First-principles data

Formula	Case	Method	Remark	E(Be at site) − E(Be at mid-film), negative if favorable [eV per Be]
Pca2_1 Hf₀.₅Zr₀.₅O₂ (001) slab in vacuum (6 cation layers)	polar axis c, Hf and Zr in alternate planes, 1×2 cell, with 2 × (OH⁻ added on the positive face and H⁺ added on the negative face), doped with 1 Be for Hf and 1 O vacancy per 53 Å² cell, dopants in the outermost cation layer at the polarization's negative face	one-shot HSE06 on r2SCAN+rVV10 orbitals and geometries	the same calculation in r2SCAN+rVV10 missed its lab check; includes a lasting rearrangement of the host; the doped film is only metastable with the dopants in the middle; includes a rearrangement of a face with the dopants in the middle	-1.876